Calculations on trigonal C1 P1 Ti1 V1 (#164) with r2SCAN yield a density of states at the Fermi level of 0.26 per eV per atom.

Calculations on cubic copper nickel telluride (CuNiTe) (#216) with r2SCAN yield a density of states at the Fermi level of 0.51 per eV per atom.